Simulation summary

Ca4Li2PNSe2 [I4/mmm, tetragonal] by MACE-MPA-0 (machine-learned potential) (remark: doubtful: the cell and its end members may not have kept one structure) -> energy of mixing from LiCa2NSe and LiCa2PSe in the P4/mmm structure -13.21 meV/atom